polar orthorhombic (Pca21) HfO2, (101) film at -3% biaxial strain, lowest unconstrained path found for polarization reversal in 32 formula units
functional: HSE06 on r²SCAN+rVV10 geometries
remark: not checked against measurements; the path passes a structure below both polar states; the saddle is unconfirmed; its saddle is one of uniform reversal
barrier height for polarization switching: 5.6 meV per formula unit